Calculated properties

An O atom (bonded to S) of intact adsorbed SO2 on adsorbate-free Ir (111) facet (at a coverage of 0.98/nm²) was studied in PBEsol ΔSCF on r2SCAN+rVV10 geometries, where its O 1s XPS peak position on a Fermi-referenced binding-energy scale calibrated with one measured line equals 530.15 eV.